We ran RPBE on r2SCAN geometries on Ag on Mo's site in MoC in P-6m2 (remark: not checked against measurements) and found that its solution energy (against bulk Ag and bulk Mo) is 5.07 eV.
We ran PBEsol on rescaled RPBE geometries on the bound vacancy–boron pair in iron (Fe) in Im-3m, #229 (ferromagnetic, B coordinated by 14 Fe, including the vacancy formation energy, referenced to B2H6 with H2 released) (remark: not checked against measurements) and found that its solution energy (without zero-point energy) is 0.67 eV and its solution energy (with zero-point energy from RPBE) is 0.27 eV.
When one H2O molecule in CaMgSi2O6 glass (min.-energy site, 1 cell, d(center–nearest atom) = 1.84 Å in pristine glass, min. contact d(H···O) = 1.55 Å) is calculated with r2SCAN on r2SCAN+rVV10 geometries (remark: not checked against measurements; a learned potential made the glass; bonds of the glass change; for the intact gas, which may also react with the glass), the solution energy (from the free gas, negative if bound) is -1.20 eV.
When the bound I–vacancy pair, with the vacancy on the Si site, in titanium monosilicide (TiSi) in Pnma, #62 (I coordinated by 7 Ti and 3 Si, vacancy formation energy included, I referenced to I2 gas and removed Si to elemental Si) is calculated with RPBE on rescaled r2SCAN geometries (remark: not checked against measurements), the solution energy (without zero-point energy) is 4.56 eV and the solution energy (with zero-point energy from r2SCAN) is 4.58 eV.
We ran DFT-r2SCAN on K replacing Si in molybdenum disilicide (MoSi2) in I4/mmm, #139 (remark: not checked against measurements; may not be converged with the cell's size) and found that its solution energy (against bulk K and bulk Si) is 6.57 eV.
We ran optB86b-vdW on r2SCAN geometries on Cd replacing Mo in molybdenum mononitride (MoN) in Pnma, #62 (remark: not checked against measurements; the perfect host can distort, which makes this less sure) and found that its solution energy (against bulk Cd and bulk Mo) is 3.33 eV.
We ran PBEsol on r2SCAN geometries on La replacing Ni in nickel monoaluminide (NiAl) in Pm-3m, #221 (chemical-potential range limited by precipitation of the pure elements or by vacancies forming spontaneously, without other compounds as competing phases) (remark: not checked against measurements; may not be converged with the cell's size) and found that its solution energy (Ni-rich, La from bulk La) is 5.72 eV and its solution energy (Al-rich, La from bulk La) is 4.60 eV.
When Co replacing Au in purple gold (AuAl2) in Fm-3m, #225 is calculated with DFT-r2SCAN (remark: not checked against measurements), the solution energy (against bulk Co and bulk Au) is 0.64 eV.
When Nb replacing Ta in tantalum disilicide (TaSi2) in P6222, #180 is calculated with DFT-r2SCAN (remark: not checked against measurements), the solution energy (against bulk Nb and bulk Ta) is -0.24 eV.
We ran r2SCAN+rVV10 on one HCl molecule in TiSi2O6 glass (min.-energy site, 1 cell, d(center–nearest atom) = 2.96 Å in pristine glass, min. contact d(H···O) = 2.02 Å) (remark: not checked against measurements; a learned potential made the glass; for the intact gas, which may also react with the glass) and found that its solution energy (from the free gas, negative if bound) is -0.46 eV and its zero-point correction to the solution energy is 0.05 eV.
When Ga on Ru's site in RuSi in Pm-3m is calculated with DFT-r2SCAN (remark: not checked against measurements; may not be converged with the cell's size), the solution energy (against bulk Ga and bulk Ru) is 4.21 eV.
When one Ar atom in MgSiO3 glass (min.-energy site, 1 cell, d(center–nearest atom) = 2.56 Å in pristine glass, min. contact d(Ar···Mg) = 2.56 Å) is calculated with r2SCAN on r2SCAN+rVV10 geometries (remark: not checked against measurements; a learned potential made the glass; bonds of the glass change), the solution energy (from the free gas, negative if bound) is 0.53 eV.